Calculated properties

DD-RSH-CAM with spin-orbit coupling predicts that cubic copper nitride (using the r²SCAN-relaxed structure) has a calculated band gap of 1.1 eV. When it is measured, the band gap is 1.75 eV.